Simulation summary

LaAuO in P4/nmm by vdW-DF -> bulk modulus K 62 GPa
La1 N1 Ru2 Si2 in I4/mmm, No. 139 by SevenNet-l3i5 (machine-learned potential) -> bulk modulus K 158 GPa
Ag1 Ni2 Zn1 in P4/mmm, No. 123 by HSE03 -> bulk modulus K 138 GPa
Na3 O4 V1 in P-43m, No. 215 by vdW-DF -> bulk modulus K 46 GPa
B1 Ga4 Sb5 in Imm2, No. 44 by DFT-PBEsol -> bulk modulus K 58 GPa
Ag2 K2 Se4 Zr1 in C2/m, No. 12 by DFT-PBEsol -> bulk modulus K 37 GPa
Ga2AlBSb4 in P3m1 by DFT (LDA) -> bulk modulus K 63 GPa
Zr2PtAl3 in Cmmm by DFT-HSE06 -> bulk modulus K 131 GPa
P3 Sc6 Se2 Te1 in C2/m, No. 12 by SevenNet-0 (machine-learned potential) -> bulk modulus K 81 GPa
Al1 Cu1 Mo5 Ru1 in Pmm2, No. 25 by PET-OMat-S (machine-learned potential) -> bulk modulus K 211 GPa
Sr2HfSe4 in Pbam by DFT-PBEsol -> bulk modulus K 48 GPa
F6 H1 Hf1 Tl1 in P1, No. 1 by DFT-PBEsol -> bulk modulus K 7 GPa
Au2 In2 Mg2 Sc1 Zr1 in P-4m2, No. 115 by PET-OMat-S (machine-learned potential) -> bulk modulus K 80 GPa
Ba1 Li2 Se2 Sn1 Te2 in Fmm2, No. 42 by PET-OMat-S (machine-learned potential) -> bulk modulus K 25 GPa
TiSi3C4 in Cm by MACE-MPA-0 (machine-learned potential) -> bulk modulus K 184 GPa
As3 In6 P1 Sb2 in C2, No. 5 by DFT-PBEsol -> bulk modulus K 52 GPa
Hf3 O12 Sn1 Zn4 in P-1, No. 2 by MACE-MPA-0 (machine-learned potential) -> bulk modulus K 173 GPa
Ga3AlP2As2 in Cmm2 by DFT-PBEsol -> bulk modulus K 77 GPa
Cs2HfCl4Br2 in C2/m by DFT-PBEsol -> bulk modulus K 12 GPa
Cs1 H1 I2 in C2/c, No. 15 by rVV10 -> bulk modulus K 9 GPa
Ga3 In1 Se3 Te1 in Cm, No. 8 by rVV10 -> bulk modulus K 28 GPa
CaZn2O3 in Immm by rigid-ion Morse (force field) -> bulk modulus K 140 GPa
Br2 Pb2 Se1 in R-3m, No. 166 by DFT (LDA) -> bulk modulus K 27 GPa
Cr1 N3 Sc2 in C2/m, No. 12 by PET-OMat-S (machine-learned potential) -> bulk modulus K 200 GPa